Crystal  System  Method  Remark  Standard Gibbs energy change at 25 °C [kJ mol⁻¹]
aqueous conversion of [B(C2H3O2)(OH)2] (trigonal planar, singlet, ligand bound by 1 carboxyl O) to [B(C2H3O2)(OH)2(H2O)] (tetrahedral, singlet, ligand bound by 1 carboxyl O)  balanced by liquid water; ligand, in any protonation state: acetate  r2SCAN-D4/SMD//B3LYP-D4 with no outer waters  not checked against measurements  23.8